Simulation summary

formula; symmetry; case; functional; remark; result
CdNiSe2; R3m; +1.6% biaxial strain in the (0001) plane; r²SCAN; -; "N(E) within ~0.2 eV of EF 0.480 states/eV per atom; average vF 3.310 10⁵ m/s; electron spin polarization in an energy window around EF -32.33 %; largest on-site spin moment 1.201 μ_B"
Mn2Fe5; R-3m, No. 166; uniaxially strained by +3% along [0001]; GGA-PBE; doubtful; "N(E) within ~0.2 eV of EF 1.807 states/eV per atom; E(ε) − E(0) 14.54 meV per atom; uniaxial stress σ (positive in tension) 14.50 GPa"
TaNb2N3; Cm; +0.75% uniaxial strain along [010]; GGA-PBEsol; -; "N(E) within ~0.2 eV of EF 0.090 states/eV per atom; E(ε) − E(0) 0.825 meV per atom; uniaxial stress σ (positive in tension) 3.654 GPa"
Ru4HfZrSi4; P4/mmm, No. 123; -; BLYP; -; N(E) within ~0.2 eV of EF 0.435 states/eV per atom
Pt2Ge; P63/mmc; at 4.5 GPa; optB86b-vdW; -; N(E) within ~0.2 eV of EF 0.582 states/eV per atom
NiCu; P-6m2, No. 187; -; GGA-PBE; doubtful: the k-mesh, or the interpolation on it, may be too coarse; "N(E) within ~0.2 eV of EF 0.824 states/eV per atom; average vF 3.498 10⁵ m/s"
TaVSe5; Pm; at 9 GPa; LDA; -; N(E) within ~0.2 eV of EF 0.652 states/eV per atom
B2 IrAl; Pm-3m, No. 221; -; GGA-PBE; doubtful; N(E) within ~0.2 eV of EF 0.236 states/eV per atom
HfTi2Cr2N5; R3m, No. 160; -; LDA; -; "N(E) within ~0.2 eV of EF 0.410 states/eV per atom; electron spin polarization in an energy window around EF -5.82 %; largest on-site spin moment 1.865 μ_B"
4H-Ag; P63/mmc; +2.4% biaxial strain in the (0001) plane; GGA-PBEsol; -; "N(E) within ~0.2 eV of EF 0.275 states/eV per atom; average vF 13.36 10⁵ m/s; mean biaxial stress (tension positive) 4.265 GPa"
Zr3Ta3C4; P3m1; -; optB88-vdW; doubtful; N(E) within ~0.2 eV of EF 0.611 states/eV per atom
CoPdSi2; P2_1, No. 4; ε_biax = +0.5% in the (001) plane; LAK; -; N(E) within ~0.2 eV of EF 0.415 states/eV per atom